In2Ga4As5Sb (P3m1) | PET-OMat-S (machine-learned potential) | Hill-averaged shear modulus G$_{H}$: 27.59 GPa | Hill-averaged Young's modulus: 69.91 GPa | elastic stiffness coefficient c$_{11}$: 86.33 GPa | elastic stiffness coefficient c$_{12}$: 29.37 GPa | elastic stiffness coefficient c$_{13}$: 28.58 GPa | elastic stiffness coefficient c$_{33}$: 106.3 GPa
Hg$_{4}$S$_{3}$Te (P-43m, cubic) | PBEsol+D3(BJ) | Hill-averaged shear modulus G$_{H}$: 11.58 GPa | Hill-averaged Young's modulus: 32.62 GPa | highest phonon frequency at q = 0 for the cell used in the calculation: 262.2 cm⁻¹ | ΔE$_{mix}$ vs. F-43m HgTe and F-43m HgS: 22.98 meV per atom | Hill-averaged Poisson ratio: 0.409 | speed of sound (longitudinal, polycrystalline): 3.068 km/s
Li$_{2}$NbO$_{6}$Ta (R3, rhombohedral) | AM05 | Hill-averaged shear modulus G$_{H}$: 75.90 GPa | Hill-averaged Young's modulus: 185.9 GPa | Hill-averaged Poisson ratio: 0.225 | speed of sound (longitudinal, polycrystalline): 5.978 km/s | transverse wave speed c$_{T}$ in a polycrystalline solid: 3.563 km/s | Debye temperature Θ$_{D}$ from the average sound velocity: 533.6 K
chalcopyrite ZnSiP2 (I-42d) | DFT (PBE) | Hill-averaged shear modulus G$_{H}$: 55.16 GPa | Hill-averaged Young's modulus: 137.3 GPa | elastic stiffness coefficient c$_{11}$: 141.9 GPa | elastic stiffness coefficient c$_{12}$: 64.09 GPa | elastic stiffness coefficient c$_{13}$: 64.66 GPa | elastic stiffness coefficient c$_{33}$: 136.5 GPa
Ti2TaNbNi4Al8 (Fmm2) | SevenNet-l3i5 (machine-learned potential) | Hill-averaged shear modulus G$_{H}$: 27.89 GPa | Hill-averaged Young's modulus: 77.60 GPa | highest phonon frequency at q = 0 for the cell used in the calculation: 383.6 cm⁻¹ | ΔE$_{mix}$ vs. Pmm2 TiTaNi$_{2}$Al$_{4}$ and Pmm2 TiNbNi$_{2}$Al$_{4}$: -0.988 meV per atom
CdHfAs2O8 (I-4m2) | DFT (PBEsol) | Hill-averaged shear modulus G$_{H}$: 61.47 GPa | Hill-averaged Young's modulus: 163.5 GPa | elastic stiffness coefficient c$_{11}$: 258.1 GPa | elastic stiffness coefficient c$_{12}$: 63.97 GPa | elastic stiffness coefficient c$_{13}$: 118.2 GPa
CdMnSSe (R3m, rhombohedral) | SevenNet-l3i5 (machine-learned potential) (remark: not the ground state) | Hill-averaged shear modulus G$_{H}$: 27.48 GPa | Hill-averaged Young's modulus: 72.39 GPa | elastic stiffness coefficient c$_{11}$: 102.4 GPa | elastic stiffness coefficient c$_{12}$: 46.09 GPa | elastic stiffness coefficient c$_{13}$: 47.17 GPa | elastic stiffness coefficient c$_{33}$: 108.5 GPa
HgZnSnSe4 (I-4) | PET-OMAD-S (machine-learned potential) | Hill-averaged shear modulus G$_{H}$: 16.35 GPa | Hill-averaged Young's modulus: 41.24 GPa | elastic stiffness coefficient c$_{11}$: 39.89 GPa | elastic stiffness coefficient c$_{12}$: 17.88 GPa | elastic stiffness coefficient c$_{13}$: 24.88 GPa | elastic stiffness coefficient c$_{33}$: 47.92 GPa